GaAl2BAs4 [Amm2] by AK13 -> hole eff. mass (directional harmonic avg.) 0.254 m_e
Cd₃ZnS₂Te₂ [Pmm2] by OFR2 -> hole eff. mass (directional harmonic avg.) 0.234 m_e
Cd₄HgZnTe₆ [P3m1] by DFT-r2SCAN -> hole eff. mass (directional harmonic avg.) 0.194 m_e
Cd₃Hg₂SeTe₄ [I4̄m2] by r2SCAN+rVV10 -> hole eff. mass (directional harmonic avg.) 0.128 m_e
MgYNO [Pmc21] by vdW-DF3-opt2 (remark: doubtful) -> hole eff. mass (directional harmonic avg.) 0.526 m_e
CsAcTe₂ [P6₃/mmc] by r2SCAN+D4+SOC -> hole eff. mass (directional harmonic avg.) 0.663 m_e
Rb₂LuGaBr₅Cl [P1] by DFT-HSE06 (remark: doubtful) -> hole eff. mass (directional harmonic avg.) 0.849 m_e
MgGeP₂O₈ [C2/m] by SCAN+rVV10 (remark: doubtful) -> hole eff. mass (directional harmonic avg.) 1.829 m_e
InScGaB₂N₅ [Cm] by DFT-PBEsol (remark: doubtful) -> hole eff. mass (directional harmonic avg.) 0.689 m_e
Ra₂LuBiO₆ [Fm3̄m] by DFT (LDA) (remark: doubtful) -> hole eff. mass (directional harmonic avg.) 1.056 m_e
Cd₅ZnS₄Te₂ [Cm] by DFT-r2SCAN -> hole eff. mass (directional harmonic avg.) 0.338 m_e, maximum zone-centre vibrational frequency of the computational cell 294.6 cm-1
CaInLiS3 [C2/m] by WC (remark: doubtful) -> hole eff. mass (directional harmonic avg.) 1.281 m_e
Ga₄SeS₃Te₂ [Cm] by WC (remark: doubtful) -> hole eff. mass (directional harmonic avg.) 0.535 m_e
SnGeSi₂O₈ [Cmmm] by DFT-PBEsol -> hole eff. mass (directional harmonic avg.) 1.326 m_e, modulus of rigidity (Hill average) 144.5 GPa, VRH Young's modulus 363.3 GPa, Poisson's ratio (Voigt–Reuss–Hill average) 0.257, polycrystalline P-wave velocity 8.877 km s⁻¹
AlIn3Ga2As2P4 [C2] by DFT-PBEsol -> hole eff. mass (directional harmonic avg.) 0.154 m_e, modulus of rigidity (Hill average) 36.72 GPa, VRH Young's modulus 93.92 GPa, maximum zone-centre vibrational frequency of the computational cell 402.8 cm-1, energy of mixing ΔE_mix (reference states: In₂GaAsP₂ and Al₂GaAsP₂, both in space group I4̄m2) 1.947 meV atom⁻¹, Poisson's ratio (Voigt–Reuss–Hill average) 0.279
BaAsPN₄ [Cc] by EV93 -> hole eff. mass (directional harmonic avg.) 2.708 m_e
Sr₃CaSe₈ [P2] by DFT-r2SCAN -> hole eff. mass (directional harmonic avg.) 1.018 m_e, energy of mixing ΔE_mix (reference states: SrSe₂ and CaSe₂, both in space group C2/c) 3.850 meV atom⁻¹
Rb₂K₂BeP₂ [R3̄m] by DFT (LDA) -> hole eff. mass (directional harmonic avg.) 1.543 m_e, maximum zone-centre vibrational frequency of the computational cell 878.2 cm-1
Mg₄SSe₂Te [P4̄m2] by EV93 (remark: doubtful) -> hole eff. mass (directional harmonic avg.) 0.749 m_e
Ba₂GeO₄ [Fddd] by r2SCAN+rVV10 -> hole eff. mass (directional harmonic avg.) 2.006 m_e
CdZn₂S₃ [I4̄m2] by DFT-PBEsol -> hole eff. mass (directional harmonic avg.) 0.337 m_e
La₄SeS₃At₄ [Cm] by rVV10 -> hole eff. mass (directional harmonic avg.) 0.588 m_e, modulus of rigidity (Hill average) 10.72 GPa, VRH Young's modulus 28.43 GPa, maximum zone-centre vibrational frequency of the computational cell 260.8 cm-1, energy of mixing ΔE_mix (reference states: LaSAt and LaSeAt, both in space group R3̄m) 5.319 meV atom⁻¹, Poisson's ratio (Voigt–Reuss–Hill average) 0.326
Cs3La3Te2S4 [P1] by TM (remark: doubtful) -> hole eff. mass (directional harmonic avg.) 1.409 m_e
Cd5SSe3Te [R3m] by DFT-r2SCAN -> hole eff. mass (directional harmonic avg.) 0.290 m_e
BaBi2Al2O7 [R32] by TASK (remark: doubtful) -> hole eff. mass (directional harmonic avg.) 1.887 m_e
BaCaBiF [P4/nmm] by DFT-PBEsol (remark: doubtful) -> hole eff. mass (directional harmonic avg.) 0.676 m_e
CsNaLiTaS₄ [I4̄] by DFT-PBEsol -> hole eff. mass (directional harmonic avg.) 1.416 m_e, modulus of rigidity (Hill average) 9.66 GPa, VRH Young's modulus 25.61 GPa, maximum zone-centre vibrational frequency of the computational cell 429.9 cm-1, energy of mixing ΔE_mix (reference states: CsNa₂TaS₄ and CsLi₂TaS₄, both in space group I4̄2m) -8.900 meV atom⁻¹, Poisson's ratio (Voigt–Reuss–Hill average) 0.326
monoclinic RbCN by DFT-r2SCAN -> hole eff. mass (directional harmonic avg.) 2.183 m_e
Pb₂ZnSSe₂ [P3m1] by DFT-PBEsol -> hole eff. mass (directional harmonic avg.) 0.716 m_e
Rb2YScS4 [P-3m1] by DFT-PBEsol -> hole eff. mass (directional harmonic avg.) 0.621 m_e
MgIn₂GeO₆ [R3] by DFT-r2SCAN -> hole eff. mass (directional harmonic avg.) 1.962 m_e
BaPb₃O₄ [I4mm] by DFT-PBEsol (remark: doubtful: it relaxed to a cell whose proportions differ from the given one's by over 8%) -> hole eff. mass (directional harmonic avg.) 2.233 m_e, C11 115.8 GPa, C12 6.15 GPa, C13 20.98 GPa, C33 15.31 GPa